DFT results

When the gas-phase ion-pair formation e⁻ + SiF2(OMe) → SiF(OMe)⁺ + F⁻ + e⁻ is calculated with r2SCAN-D4//ωB97X-D3(BJ) (remark: not checked against measurements), the thermodynamic threshold energy at 0 K is 10.68 eV.
We ran r2SCAN-D4//ωB97X-D3(BJ) on the gas-phase ion-pair formation e⁻ + SbCl5 → SbCl4⁺ + Cl⁻ + e⁻ (remark: not checked against measurements) and found that its thermodynamic threshold energy at 0 K is 7.11 eV.
We ran PBE0-D3(BJ)//ωB97X-D3(BJ) on the gas-phase dissociative ionization e⁻ + Al(nPr)Cl → AlCl⁺ + nPr + 2 e⁻ (remark: not checked against measurements) and found that its thermodynamic threshold energy at 0 K is 10.50 eV.
When Cl⁺ fragment ion production via e⁻ + HfCl3(NiPr2) → HfCl2(NiPr2) + Cl⁺ + 2e⁻ in the gas phase is calculated with r2SCAN-D4//ωB97X-D3(BJ) (remark: not checked against measurements), the thermodynamic threshold energy at 0 K is 18.41 eV.